compound, symmetry, method, Ni–Sn nearest-neighbor distance [Å], Ni–Sb nearest-neighbor distance [Å], Sr–Ni nearest-neighbor distance [Å]
tetragonal Sr2Ni4Sn3Sb, P-4m2, r²SCAN, 2.56, 2.59, 3.36